clean Ir(111), C atom (in C2H6ClSi; bonded to 3 H and Si; one of 2 alike) of reacted SiMe2Cl2 (split into C2H6ClSi (on Ir) and Cl (on Ir)), areal coverage of 0.98 per square nanometer; r2SCAN ΔSCF on r2SCAN+rVV10 geometries (remark: not checked against measurements; other products may be lower); core-level C 1s binding-energy shift (relative to C bonded to 3 H and Si in gaseous SiMe2Cl2, after adding the adsorbate-free surface's work function) -1.55 eV; initial-state part of the C 1s shift (relative to C bonded to 3 H and Si in gaseous SiMe2Cl2, after adding the adsorbate-free surface's work function) 0.50 eV; final-state (screening) part of the C 1s shift (relative to C bonded to 3 H and Si in gaseous SiMe2Cl2, after adding the adsorbate-free surface's work function) -2.05 eV
bare α-MoO3(010), ligand transfer O* + SiF4 → O-SiF3* + F*, which hands F to a top Mo atom (originally bonded to 6 O), 1.29 nm² cell; r2SCAN+rVV10 (remark: not checked against measurements; the slab may be too thin); pre-reaction adsorption energy, negative for a bound state -0.32 eV; reaction energy from the separated reactants to the product 0.49 eV
neutral aqueous hydrolysis of SiH2(SiH3)-H (a molecular model of silicon) at the Si–H bond, pure water, 3 explicit water molecules added, direct reaction, no adduct formed; ωB97M-V/SMD//B3LYP-D4 (remark: this method missed its lab check); ΔE‡_elec(gas) contribution to ΔG‡ (25 °C) 130.9 kJ/mol; solvation contribution to the Gibbs free energy of activation (implicit solvent, 25 °C) -41.0 kJ/mol; ZPE correction to the activation free energy at 25 °C -3.8 kJ/mol; thermal enthalpy correction to ΔG‡ (excluding ZPE) at 25 °C -4.4 kJ/mol; entropic contribution (−TΔS‡) to the Gibbs free energy of activation at 25 °C 47.8 kJ/mol
clean W(110), reaction MoF6 → MoF4* + F* + F*, in-plane cell area 1.13 nm²; rev-vdW-DF2//r2SCAN+rVV10 (remark: not checked against measurements); reaction energy from the separated reactants to the adsorbed products, with the surface annealed -5.05 eV